Calculated properties

| crystal | case | theory | remark | result |
|---|---|---|---|---|
| CpRu(CO)2Et + N2H4 thermal ALD of Ru on an Ru(10-11) substrate | doses: 10 Pa for 2 s then 100 Pa for 10 s, with 5 s purges | a mean-field microkinetic model on RPBE//rev-vdW-DF2 (worse than guessing on published processes) | this model missed its lab check; the model has no sink for the precursor's carbon, so any that stays limits growth | ALD window start temperature (temperature scan 50 to 400 °C) 375 °C |
| thermal ALD of Cu on the Cu(111) surface from alternating pulses of [CuCl]3 and B2H6 | doses: 10 Pa for 2 s then 100 Pa for 10 s, with 5 s purges | a mean-field microkinetic model on r2SCAN+rVV10//rev-vdW-DF2 (worse than guessing on published processes) | this model missed its lab check; growth may be false or begin too cold, as the functionals may put it too far downhill | ALD window start temperature (temperature scan 50 to 400 °C) 50 °C; maximum ALD window temperature in a 50–400 °C scan 100 °C |